Computed values

formula & space group & system & functional & remark & result \\
\hline
O vacancy holding one H in amorphous In-Zn oxide (In:Zn = 1:5) & - & E$_F$ − E$_{CBM}$ = 0, vs. ½O$_2$ and ½H$_2$ & HSE06 (relaxed in HSE06) & a learned potential made the glass; not checked against measurements; some of its traps are shallow in r2SCAN, and may ionise in a larger cell & standard deviation over sites of the formation energy (charge -1) 0.56 eV \\
wet-etch reaction in which aqueous F⁻ breaks the Si-Si bond of silicon modeled as a SiH$_2$(OH)-SiH$_2$OH cluster & - & microsolvated by 3 extra waters, 1 mol/L etchant, associative route & PBE0-D3(BJ)/SMD//B3LYP-D4 & this method missed its lab check & Gibbs energy barrier at 25 °C (largest rise from the reactants or any minimum reached first) 67.4 kJ/mol; log10 of the Eyring rate per bond in s⁻¹ (25 °C, 1 mol/L of etchant) 1.0 \\
gas-phase reaction e + AlCl2(NSi2H6) → NSi2H6⁺ + AlCl2⁻ + e (ion-pair formation, rearranged cation) & - & - & r2SCAN-D4//ωB97X-D3(BJ) & not checked against measurements & thermochemical threshold energy at 0 K 8.41 eV \\
wurtzite GaN with Ca on 8.33% of the cation sites and Si on 8.33% of the cation sites & - & stress-free, one quasi-random Ga40Ca4Si4N48 cell & hybrid DFT (HSE06) & not checked against measurements & longitudinal sound speed along c at open circuit 7.92 km/s \\
La2Ni2In & Pbam & r2SCAN structure, axes c < a < b & HSE06 + Boltzmann transport with a constant mean free path & the same calculation in r2SCAN missed its lab check; so anisotropic that a polycrystal's value can lie far from the mean & ordinary weak-field Hall coefficient at 295 K (negative if electron-like) (field along a) 2.52 ×10⁻¹⁰ m³/C; ordinary weak-field Hall coefficient at 295 K (negative if electron-like) (field along b) -0.216 ×10⁻¹⁰ m³/C; ordinary weak-field Hall coefficient at 295 K (negative if electron-like) (field along c) -5.68 ×10⁻¹⁰ m³/C; ordinary weak-field Hall coefficient at 295 K (negative if electron-like) (averaged over directions) -1.12 ×10⁻¹⁰ m³/C \\
F_i defect in amorphous In-Ga-Zn oxide, cation ratio In:Ga:Zn = 1:3:6 & - & fluoride site at q = -1, bond lengths F–Ga 1.99 Å and F–Zn 2.00 Å, E$_F$ at the CBM, referenced to ½F$_2$ & HSE06 (relaxed in HSE06) & a learned potential made the glass; not checked against measurements; one site in one model & formation energy (charge -1) -3.32 eV \\
reaction GeHF$_2$(g) → GeHF(g) + F(g) & - & - & B2GP-PLYP-D3(BJ)//ωB97X-D3(BJ) & not checked against measurements & bond dissociation energy at 0 K 3.85 eV \\
pristine Cu(111) & - & reaction Ru(tmm)(CO)3 → Ru(tmm)(CO)2* + CO* (Ru(tmm)(CO)3 = tricarbonyl(trimethylenemethane)ruthenium) at a full inhibitor layer of CF3COOH (bound by CF3COOH → C2O2F3* + ½ H2; 6.1 per nm²), at a gas pressure of 10 Pa, in a 1.48 nm² simulation cell & transition-state theory on rev-vdW-DF2//r2SCAN+rVV10 & not checked against measurements; a surface atom is drawn up, over an unknown barrier; an unconfirmed saddle; the product can fall back, so it assumes a further step that takes 1 s; with estimated vibrations & log10 of the net rate per site in s⁻¹, ignoring competing reactions (150 °C) -33.2; log10 of the net rate per site in s⁻¹, ignoring competing reactions (250 °C) -29.4; log10 of the net rate per site in s⁻¹, ignoring competing reactions (350 °C) -26.8 \\
Si-O bond-breaking step in wet etching of Hf silicate by aqueous HF (cluster model Si(OH)$_3$-OHf(OH)$_3$) & - & microsolvated by 3 extra waters, 1 mol/L etchant, associative route & ωB97M-V/SMD//B3LYP-D4 & this method missed its lab check; includes the metal's uptake of water; the metal may hold too few waters; forms with a further bridge, which can be much lower, were left out & Gibbs energy of the product complex relative to the separated reactants (25 °C) -38.3 kJ/mol \\
atomic H adsorbed on Ni/Si-terminated NiSi(111) precovered with 0.6 iPr-dad per nm² & - & 1.54 nm² cell, iPr-dad: 1,4-diisopropyl-1,4-diazabutadiene & rev-vdW-DF2 & - & net Bader charge on the adsorbate -0.64 e; work function change on adsorption 0.00 eV; highest harmonic wavenumber of the adsorbate 2018 cm-1 \\
beta-CSi & - & vanadium atom occupying a C lattice site, charge state +3, V relaxed off-center, resembling an interstitial–vacancy pair & DFT (r2SCAN) & - & displacement of V from the lattice site 1.56 Å \\
amorphous In-Ga oxide (In:Ga = 1:5) & - & Ga atom (neighbours O at 1.88, 1.90, 1.90, 1.99 and 2.07 Å; nearest metal Ga at 2.91 Å; 3.92 Å from the defect) at an O vacancy (charge +1; the missing O was bonded to 3 Ga; nearest metals Ga at 1.5 Å, Ga at 1.9 Å, Ga at 2.1 Å, Ga at 3.2 Å and Ga at 3.5 Å) & HSE06 on r2SCAN geometries & a learned potential made the glass; this form is never the stable one in HSE06 & net s spin on the atom (in its PAW sphere) 0.002 electrons; net p spin on the atom (in its PAW sphere) 0.002 electrons; net d spin on the atom (in its PAW sphere) 0.001 electrons \\
amorphous HfO$_2$ with 6.7 OH groups/nm² & - & C atom (bonded to H, C and N; one of 2 alike) of intact adsorbed 1,3-dimethylimidazol-2-ylidene, 0.84 nm⁻² coverage & r2SCAN+rVV10 & one small patch, and a learned potential made the glass & bond length C-H 1.08 Å; bond length C-C 1.35 Å; bond length C-N 1.38 Å; height above the adsorbate-free surface's top heavy atom 0.8 Å \\
elementary step CH$_2$CCHCC* → CHCCHCC* + H* at the Al/Rh-terminated (110) surface of RhAl & - & - & harmonic transition-state theory on RPBE//rev-vdW-DF2 & - & log10 of the forward rate constant in s⁻¹ (200 °C) 8.4; log10 of the forward rate constant in s⁻¹ (300 °C) 9.3; log10 of the forward rate constant in s⁻¹ (400 °C) 10.0; log10 of the backward rate constant in s⁻¹ (300 °C, per site at unit coverages) 7.3 \\
2H-MoS$_2$ & - & point defect Ir$_{\mathrm{Mo}}$ & hybrid DFT (HSE06) & - & distance from the Ir atom to its nearest neighbour, S (charge +1) 2.32 Å; displacement of the Ir atom from the lattice site (charge +1) 0.28 Å; distance from the Ir atom to its nearest neighbour, S (charge 0) 2.33 Å; displacement of the Ir atom from the lattice site (charge 0) 0.28 Å; distance from the Ir atom to its nearest neighbour, S (charge -1) 2.27 Å; displacement of the Ir atom from the lattice site (charge -1) 0.58 Å \\
OSG (SiCOH) with one methyl group per three Si atoms (modeled as Si$_{30}$C$_{10}$O$_{55}$H$_{30}$) & - & reaction Si-O + HF → Si-F + H-O of one molecule with one Si-O bond, breaking one 1.63 Å bond, chosen for its low saddle-point energy, between an attacked Si with 4 O ligands and a leaving O linking 2 Si at an angle of 127° & PBE0-D3(BJ) on r2SCAN+rVV10 geometries & the same calculation in r2SCAN+rVV10 missed its lab check on reaction energies; the glass is a bond-switching model & reaction energy (from the free gas and the empty glass, negative if favourable) -0.44 eV \\
amorphous InGaZnO4 of low density (5.24 g/cm³) & - & Ga atom (bonded to 4 O; to 5 O without the defect; 2.88 Å from the defect) at interstitial H (charge +1; as a hydroxyl; nearest metals Zn at 2.5 Å, Zn at 2.5 Å, In at 2.8 Å, In at 2.8 Å and Ga at 2.9 Å) & LAK on r2SCAN geometries & such values missed their lab check; a learned potential made the glass; includes a lasting rearrangement of the glass & quadrupole coupling C_Q of ⁷¹Ga -22.4 MHz \\
a-InGaZnO (In:Ga:Zn = 1:1:4) & - & O atom (bonded to 1 Ga and 3 Zn; 3.96 Å from the defect) at interstitial H (charge -1; as a hydroxyl; nearest metals Zn at 2.4 Å, Zn at 2.5 Å, Ga at 2.5 Å, Ga at 2.8 Å and In at 3.2 Å) & LAK on r2SCAN geometries & such values missed their lab check; a learned potential made the glass; it may ionize in a larger cell; metals trap two of the electrons, and in HSE06 such forms are almost never as stable as charge +1; includes a lasting rearrangement of the glass & quadrupole coupling C_Q of ¹⁷O -1.88 MHz \\
a-InGaZnO (In:Ga:Zn = 2:1:3) & - & O atom (bonded to 1 Ga and 3 Zn; to 2 Ga and 2 Zn without the defect; 1.98 Å from the defect) at interstitial H (charge +1; as a hydroxyl; nearest metals Zn at 2.3 Å, Zn at 2.4 Å, Ga at 2.5 Å, In at 2.9 Å and In at 2.9 Å) & LAK on r2SCAN geometries & such values missed their lab check; a learned potential made the glass & quadrupole coupling C_Q of ¹⁷O -4.18 MHz \\
the gas-phase reaction Si(CH3)3(NHSi(CH3)3) + cyclo[OSiH2OSiH2OSiH2OSiH2] → Si(CH3)3(NHSiH2OSiH2OSiH2OSiH2OSi(CH3)3) & - & second reactant: a molecular model of a siloxane ring of four Si; surface modeled: silica & ωB97X-D3(BJ) & - & Si-N distance (broken bond, in the product) 3.93 Å; Si-N Mayer bond order (broken bond, in the product) 0.00; Si-O distance (new bond in the product) 1.67 Å; Si-O Mayer bond order (new bond in the product) 0.99; Si-N distance (new bond in the product) 1.70 Å; Si-N Mayer bond order (new bond in the product) 1.15 \\
gaseous YCl2(NCO) & - & name: dichloro(isocyanato)yttrium & binary-encounter-Bethe (BEB) theory on Hartree-Fock orbitals with an ωB97M-V threshold & not checked against measurements; Hartree-Fock's electronic state may differ from DFT's & total electron-impact ionization cross section at 12 eV 0.0919 Å²; total electron-impact ionization cross section at 15 eV 1.62 Å²; total electron-impact ionization cross section at 20 eV 4.74 Å²; total electron-impact ionization cross section at 30 eV 9.08 Å²; total electron-impact ionization cross section at 50 eV 12.8 Å²; total electron-impact ionization cross section at 70 eV 13.7 Å² \\
Ti(N(CH3)2)4 adsorbed on Si-terminated C49-TiSi2(021) (axes a < c < b) & - & - & r2SCAN+rVV10//rev-vdW-DF2 & the same calculation in rev-vdW-DF2 missed its lab check on binding energies & harmonic free energy of adsorption at 10 Pa (200 °C) -0.06 eV; harmonic free energy of adsorption at 10 Pa (300 °C) 0.33 eV; harmonic free energy of adsorption at 10 Pa (400 °C) 0.72 eV \\
Si-substituted InP (F-43m, 3.12% Si occupancy on the In site, 6.1×10²⁰ cm⁻³) & - & ordered doping with neutral centers, lattice parameters constrained to undoped r2SCAN+rVV10 values, excluding spin-orbit coupling & DFT (r2SCAN) & not checked against measurements; the sampled k-points may miss some valleys & Fermi level above the conduction band edge (undoped host with as many electrons in jellium) 0.919 eV \\
the gas-phase dissociation In(SH)3⁺ → In(SH)2⁺ + SH & - & - & ωB97M-V//ωB97X-D3(BJ) & not checked against measurements & dissociation energy at 0 K 1.00 eV \\
breakup of the free negative ion SO$_2$Cl$_2$⁻ into SOCl$_2$⁻ and O fragments & - & - & ωB97M-V//ωB97X-D3(BJ) & not checked against measurements & dissociation energy at 0 K 4.26 eV \\
reaction of the silicon oxynitride model cluster Si(NH$_2$)$_3$-OSiH$_3$ with HF in water to break the Si–O bond & - & microsolvated by 3 extra waters, 1 mol/L etchant, associative route & PBE0-D3(BJ)/SMD//B3LYP-D4 & this method missed its lab check & Gibbs energy of the reactant complex relative to the separated reactants (25 °C) 0.3 kJ/mol; Gibbs energy of the first transition state relative to the separated reactants (Si-O forms and H transfer, 25 °C) 29.9 kJ/mol; Gibbs energy of the first intermediate relative to the separated reactants (adduct, 25 °C) -10.0 kJ/mol; Gibbs energy of the second transition state relative to the separated reactants (2 H transfers, 25 °C) -13.1 kJ/mol; Gibbs energy of the second intermediate relative to the separated reactants (adduct, 25 °C) -60.1 kJ/mol; Gibbs energy of the third transition state relative to the separated reactants (Si-F forms, 25 °C) -9.5 kJ/mol \\
CuCl + N$_2$O → CuOCl + N$_2$ (O transfer, gas phase) & - & - & ωB97M-V//ωB97X-D3(BJ) & this method missed its lab check on activation energies & transition-state enthalpy at 298 K (relative to the separated reactants, triplet path, step 1 of 2) 176.9 kJ/mol \\
an adlayer of CH on Co/Si-terminated CoSi2(110) & - & 1.21 nm² cell & rev-vdW-DF2 & not checked against measurements; the surface itself rearranges & mean formation energy per adsorbate (9.9 per nm², against CH4(g) and H2(g)) 1.35 eV; mean formation energy per adsorbate (12.4 per nm², against CH4(g) and H2(g)) 1.70 eV \\
rutile TiO$_2$ & - & (110) film at -2% biaxial strain, space group Imma, the ideal rutile cell's axes a ≤ b & DFT (PBEsol) & the same calculation in PBEsol on the r2SCAN+rVV10 structure missed its lab check & optical permittivity along a 6.97; optical permittivity along b 6.97; optical permittivity along c 8.43 \\
amorphous SiO$_2$ with 4.1 OH/nm² & - & reaction O-[C3H9Si]* + Hf(MeCp)2Me(OMe) → O-Hf(MeCp)2(OMe)* + [C3H9Si]Me (Hf(MeCp)2Me(OMe) = methoxo(methyl)bis(methylcyclopentadienyl)hafnium) at a full inhibitor layer of (dimethylamino)trimethylsilane (bound by SiMe3(NMe2) + H* → SiC3H9* + C2H7N; 2.8 per nm²), less one molecule per cell,, at a gas pressure of 10 Pa, in a 1.45 nm² simulation cell & transition-state theory on r2SCAN+rVV10 & not checked against measurements; a spectator ligand has slipped on or left its metal; an unconfirmed saddle; one patch of a glass that a learned potential made; the separated products may be too high; the slab has a lower form; with estimated vibrations & log10 of the net rate per site in s⁻¹, ignoring competing reactions (150 °C) -21.4; log10 of the net rate per site in s⁻¹, ignoring competing reactions (250 °C) -18.1; log10 of the net rate per site in s⁻¹, ignoring competing reactions (350 °C) -15.9 \\
molybdenum interstitial in amorphous In$_2$O$_3$ & - & q = 0, average of the lowest-energy sites of the cells & HSE06 on r2SCAN geometries & not checked against measurements; a learned potential made the glass; an electronic state is unsure; charge or spin leaves the guest in some cells & solution energy (against a free Mo atom) -5.19 eV \\
β-N$_4$Si$_3$ & P6$_3$/m & point defect Zn$_{\mathrm{Si}}$, charge 0, spin 1, about Cs symmetry, nucleus: Si with 4 N at 1.72 to 1.75 Å, 1.75 Å from the atom with the most spin, mean of 2 alike & PBEsol on HSE06 geometries & - & net spin on the atom (in its Voronoi cell) 0.005 electrons \\